Within r²SCAN, Ti at the Σ9 (114)[1-10] symmetric tilt grain boundary in fcc Cu (substituting for Cu, 0.92 solute atoms per nm²) (remark: a lower structure may exist) is found to have a minimum Ti–Cu separation of 2.57 Å, a Bader partial charge on the Ti solute of 1.42 e and an extra boundary-normal displacement of the grains compared with the clean boundary (positive = expansion) of 0.04 Å.